First-principles data

## ScOBr (P4/nmm, No. 129)
r2SCAN+D4 results
DOS effective mass of electrons mde: 8.60 m_e
minimum energy separation to the next conduction band for states near the CBM: 0.00 eV
electron effective mass in the lightest direction: 1.99 m_e
effective electron mass mn* in the direction of largest mass: 7.30 m_e
interband spacing to the next-higher band at the electron band edge: 0.17 eV
m*_DOS,h: 5.57 m_e

## KSbS2 (C2/c, No. 15)
r2SCAN+rVV10 results
DOS effective mass of electrons mde: 1.44 m_e
electron effective mass in the lightest direction: 0.41 m_e
effective electron mass mn* in the direction of largest mass: 4.87 m_e
interband spacing to the next-higher band at the electron band edge: 0.10 eV
m*_DOS,h: 0.89 m_e
smallest principal effective mass of holes: 0.57 m_e

## scheelite ZrGeO4
r²SCAN results
DOS effective mass of electrons mde: 3.90 m_e
electron effective mass in the lightest direction: 0.92 m_e
effective electron mass mn* in the direction of largest mass: 3.70 m_e
interband spacing to the next-higher band at the electron band edge: 0.51 eV
m*_DOS,h: 9.18 m_e
smallest principal effective mass of holes: 2.27 m_e